[r2SCAN+rVV10] amorphous SiO₂ slab with an areal density of 4.1 OH per nm², etch step (*O)2Si(OH)2 + HF(g) → (*O)2SiF(OH) + H2O(g) (HF replacing OH, with a neighbouring group of the surface as the proton's relay), one Si at the site coordinated before the step to O at 1.60, 1.63, 1.64 and 1.64 Å, 1.45 nm² simulation cell (remark: one patch of a glass that a learned potential made; one site of one small amorphous model; the surface is metastable, as it has a lower form): Si-F distance of the newly formed bond in the product = 1.58 Å, O-H distance of the newly formed bond in the product = 0.96 Å